Simulation summary

Q: What does LDA give for trigonal Ge2Ga2S5 (P-3m1, trigonal)?
A: The enthalpy of formation is -0.5 eV/atom.